Calculated properties

When the neutral point defect V_S (site 1 of 4) in trigonal GeSb4S7 in P-3m1 (36-atom host supercell, chemical potentials taken from the elemental phases) is calculated with rev-vdW-DF2, the defect formation energy is 1.46 eV.

When the (001) surface of UGeO4 in I41/a (11.0 Å film) is calculated with DFT-PBEsol, the largest spin moment on one atom is 2.040 μB.